{"compound": "C3 Ge8 Si3 Sn6", "space_group": "Pm", "method": "RPBE", "remark": "doubtful: it includes the strain energy of another functional's geometry", "formation energy [eV per atom]": 0.45}